Calculated properties

## diamond cubic Si (Fd-3m), Cd on Si's site, charge -1, spin 1/2, about Cs symmetry, nucleus: Si with 4 Si at 2.36 Å, 3.72 Å from the atom with the most spin, mean of 2 alike
HSE results
remark: sensitive to the k-mesh
net spin within the atom's Voronoi cell: 0.035 electrons
s-orbital spin population in the atom's PAW sphere: 0.003 electrons
Np↑ − Np↓ in the atom's PAW sphere: 0.014 electrons
d-orbital spin population in the atom's PAW sphere: 0.001 electrons